DFT results

V_O in amorphous Ga-Zn-O (Ga:Zn = 1:5 at. ratio), average over samples by DD-PBE0 + transition-state theory with r²SCAN prefactors (remark: a learned potential made the glass; not checked against measurements) → log10 of the defect's diffusivity in cm²/s (charge +2, at 100 °C) -22.6
amorphous indium hafnium oxide (In:Hf = 5:1 in atomic ratio) with interstitial hydrogen, sample #6, 155 atoms by r²SCAN + transition-state theory (remark: a learned potential made the glass; the activation energy is too high, to judge by measurements on In-Ga-Zn oxides) → log10 of the defect's diffusivity in cm²/s (charge +1, at 100 °C) -21.0, log10 of the defect's diffusivity in cm²/s (charge +1, at 200 °C) -16.5, log10 of the defect's diffusivity in cm²/s (charge +1, at 300 °C) -13.6, log10 of the defect's diffusivity in cm²/s (charge +1, at 400 °C) -11.6
O-vacancy defect in amorphous InGaZnO$_{4}$, sample #4, 168 atoms by HISS + transition-state theory with r²SCAN prefactors (remark: a learned potential made the glass; not checked against measurements) → log10 of the defect's diffusivity in cm²/s (at 100 °C, Fermi level at the conduction band minimum, with trapping at charge 0) -24.2, log10 of the defect's diffusivity in cm²/s (at 200 °C, Fermi level at the conduction band minimum, with trapping at charge 0) -19.3, log10 of the defect's diffusivity in cm²/s (at 300 °C, Fermi level at the conduction band minimum, with trapping at charge 0) -16.1
oxygen vacancy in amorphous indium–gallium–zinc oxide (In:Ga:Zn atomic ratio 1:3:6), sample #7, 154 atoms by DD-PBE0 + transition-state theory with r²SCAN prefactors (remark: a learned potential made the glass; not checked against measurements; corrected for the glass's own relaxation) → log10 of the defect's diffusivity in cm²/s (at 100 °C, Fermi level at the conduction band minimum, with trapping at charge 0) -45.3
amorphous indium titanium oxide (In:Ti = 5:1 in atomic ratio) with interstitial hydrogen, sample #3, 155 atoms by HSE06 (relaxed in HSE06) + transition-state theory with r²SCAN prefactors (remark: a learned potential made the glass; the activation energy is too high, to judge by measurements on In-Ga-Zn oxides) → log10 of the defect's diffusivity in cm²/s (charge +1, at 100 °C) -19.3, log10 of the defect's diffusivity in cm²/s (charge +1, at 200 °C) -15.7, log10 of the defect's diffusivity in cm²/s (charge +1, at 300 °C) -13.3, log10 of the defect's diffusivity in cm²/s (charge +1, at 400 °C) -11.6
interstitial H in amorphous In-Ga-Zn oxide (In:Ga:Zn = 2:2:1), mean over samples by HISS + transition-state theory with r²SCAN prefactors (remark: a learned potential made the glass; the activation energy is too high, to judge by measurements) → log10 of the defect's diffusivity in cm²/s (charge +1, at 100 °C) -18.9, log10 of the defect's diffusivity in cm²/s (charge +1, at 200 °C) -15.2, log10 of the defect's diffusivity in cm²/s (charge +1, at 300 °C) -12.8, log10 of the defect's diffusivity in cm²/s (charge +1, at 400 °C) -11.0
amorphous indium gallium oxide (In:Ga = 2:1 in atomic ratio) with interstitial hydrogen, average over samples by r²SCAN + transition-state theory (remark: a learned potential made the glass; the activation energy is too high, to judge by measurements) → log10 of the defect's diffusivity in cm²/s (at 100 °C, Fermi level at the conduction band minimum, with trapping at charge -1) -18.5, log10 of the defect's diffusivity in cm²/s (at 200 °C, Fermi level at the conduction band minimum, with trapping at charge -1) -14.9
interstitial H in amorphous In-Ga-Zn oxide (In:Ga:Zn = 1:4:1), 174-atom sample no. 5 by HSE06 + transition-state theory with r²SCAN prefactors (remark: a learned potential made the glass; the activation energy is too high, to judge by measurements) → log10 of the defect's diffusivity in cm²/s (at 300 °C, Fermi level at the conduction band minimum, with trapping at charge -1) -13.5
H_i in a-In-Ga-Zn-O (In:Ga:Zn = 1:2:1), sample #5, 171 atoms by r²SCAN + transition-state theory (remark: a learned potential made the glass; the activation energy is too high, to judge by measurements) → log10 of the defect's diffusivity in cm²/s (charge +1, at 100 °C) -15.2, log10 of the defect's diffusivity in cm²/s (charge +1, at 200 °C) -12.3, log10 of the defect's diffusivity in cm²/s (charge +1, at 300 °C) -10.4, log10 of the defect's diffusivity in cm²/s (charge +1, at 400 °C) -9.2
oxygen vacancy in amorphous indium–gallium–zinc oxide (In:Ga:Zn atomic ratio 2:1:1), sample #1, 171 atoms by HISS + transition-state theory with r²SCAN prefactors (remark: a learned potential made the glass; not checked against measurements; corrected for the glass's own relaxation) → log10 of the defect's diffusivity in cm²/s (at 100 °C, Fermi level at the conduction band minimum, with trapping at charge 0) -24.1, log10 of the defect's diffusivity in cm²/s (at 200 °C, Fermi level at the conduction band minimum, with trapping at charge 0) -18.9, log10 of the defect's diffusivity in cm²/s (at 300 °C, Fermi level at the conduction band minimum, with trapping at charge 0) -15.6
a-SnO$_{2}$ with interstitial H, sample #1, 156 atoms by HISS + transition-state theory with r²SCAN prefactors (remark: a learned potential made the glass; the activation energy is too high, to judge by measurements on In-Ga-Zn oxides) → log10 of the defect's diffusivity in cm²/s (charge +1, at 100 °C) -18.5, log10 of the defect's diffusivity in cm²/s (charge +1, at 200 °C) -15.1, log10 of the defect's diffusivity in cm²/s (charge +1, at 300 °C) -12.8, log10 of the defect's diffusivity in cm²/s (charge +1, at 400 °C) -11.2
amorphous indium zinc oxide (In:Zn = 5:1 in atomic ratio) with interstitial hydrogen, sample #3, 174 atoms by HSE06 + transition-state theory with r²SCAN prefactors (remark: a learned potential made the glass; the activation energy is too high, to judge by measurements; corrected for the glass's own relaxation) → log10 of the defect's diffusivity in cm²/s (at 400 °C, Fermi level at the conduction band minimum, with trapping at charge -1) -9.2
H_i in a-InGaSnZnO (In:Ga:Sn:Zn = 2:1:1:2), sample #3, 145 atoms by HSE06 (relaxed in HSE06) + transition-state theory with r²SCAN prefactors (remark: a learned potential made the glass; the activation energy is too high, to judge by measurements on In-Ga-Zn oxides) → log10 of the defect's diffusivity in cm²/s (at 100 °C, Fermi level at the conduction band minimum, with trapping at charge -1) -15.0, log10 of the defect's diffusivity in cm²/s (at 200 °C, Fermi level at the conduction band minimum, with trapping at charge -1) -12.1, log10 of the defect's diffusivity in cm²/s (at 300 °C, Fermi level at the conduction band minimum, with trapping at charge -1) -10.3, log10 of the defect's diffusivity in cm²/s (at 400 °C, Fermi level at the conduction band minimum, with trapping at charge -1) -9.0
amorphous indium gallium oxide (In:Ga = 1:1 in atomic ratio) with interstitial hydrogen, sample #6, 180 atoms by HSE06 + transition-state theory with r²SCAN prefactors (remark: a learned potential made the glass; the activation energy is too high, to judge by measurements) → log10 of the defect's diffusivity in cm²/s (charge +1, at 100 °C) -19.9
interstitial H in amorphous Sn-Zn oxide (Sn:Zn = 1:1), 155-atom sample no. 6 by DD-PBE0 + transition-state theory with r²SCAN prefactors (remark: a learned potential made the glass; the activation energy is too high, to judge by measurements on In-Ga-Zn oxides) → log10 of the defect's diffusivity in cm²/s (charge +1, at 100 °C) -16.6, log10 of the defect's diffusivity in cm²/s (charge +1, at 200 °C) -13.3, log10 of the defect's diffusivity in cm²/s (charge +1, at 300 °C) -11.2, log10 of the defect's diffusivity in cm²/s (charge +1, at 400 °C) -9.7
interstitial H in amorphous In-Sn-Zn oxide (In:Sn:Zn = 1:1:1), mean over samples by HSE06 (relaxed in HSE06) + transition-state theory with r²SCAN prefactors (remark: a learned potential made the glass; the activation energy is too high, to judge by measurements on In-Ga-Zn oxides) → log10 of the defect's diffusivity in cm²/s (at 100 °C, Fermi level at the conduction band minimum, with trapping at charge -1) -19.3, log10 of the defect's diffusivity in cm²/s (at 200 °C, Fermi level at the conduction band minimum, with trapping at charge -1) -15.6, log10 of the defect's diffusivity in cm²/s (at 300 °C, Fermi level at the conduction band minimum, with trapping at charge -1) -13.2, log10 of the defect's diffusivity in cm²/s (at 400 °C, Fermi level at the conduction band minimum, with trapping at charge -1) -11.5